* MnCo2Al (space group Fm-3m), Cu substituting for Mn, 1 in 8: DFT-PBEsol a-axis lattice constant 5.627 Å, ⟨dNN⟩ (dopant site, 8-fold coordination) 2.439 Å, change in cell volume per atom 0.137 %
* Cs2Tl3Br5 (space group C2/m), S substituting for Br (next to 2 Tl), 1 in 15: DFT-HSE06 a-axis lattice constant 17.21 Å, cell parameter along the b axis 4.911 Å, unit-cell edge length c 12.36 Å, ⟨dNN⟩ (dopant site, 2-fold coordination) 2.745 Å, change in cell volume per atom -1.626 %
* KAg2VO4 (space group I-42m): DFT-HSE06 a-axis lattice constant 5.831 Å, unit-cell edge length c 7.438 Å, D_calc 4.856 g cm⁻³, mean nearest-neighbour distance 2.015 Å, shortest nearest-neighbor distance 1.711 Å
* RbIrTe2 (space group R-3m), substitutional Ru on the Ir site (Ru(Ir)), substitution level 1/7: DFT-r2SCAN a-axis lattice constant 4.141 Å, unit-cell edge length c 23.88 Å, ⟨dNN⟩ (dopant site, 6-fold coordination) 2.722 Å, change in cell volume per atom 0.089 %
* Ba2BiTaO6 (space group C2/m): DFT-PBEsol a-axis lattice constant 10.39 Å, cell parameter along the b axis 6.008 Å, unit-cell edge length c 6.086 Å
* luzonite (Cu3AsS4), substitutional Cr on the As site (Cr(As)), substitution level 1/4: DFT-PBEsol a-axis lattice constant 5.209 Å, unit-cell edge length c 10.37 Å, ⟨dNN⟩ (dopant site, 4-fold coordination) 2.161 Å, change in cell volume per atom -1.300 %
* HfTa2Nb2C5 (space group R-3m), substitutional W on the Ta site (W(Ta)), substitution level 1/8: DFT-r2SCAN a-axis lattice constant 3.184 Å, unit-cell edge length c 38.88 Å, ⟨dNN⟩ (dopant site, 6-fold coordination) 2.230 Å, change in cell volume per atom -0.322 %
* ordered In0.25Ga0.5Al0.25Sb (space group I-4), substitutional Ge on the Al site (Ge(Al)), substitution level 1/4: DFT-r2SCAN a-axis lattice constant 6.285 Å, unit-cell edge length c 12.45 Å, ⟨dNN⟩ (dopant site, 4-fold coordination) 2.731 Å, change in cell volume per atom 0.703 %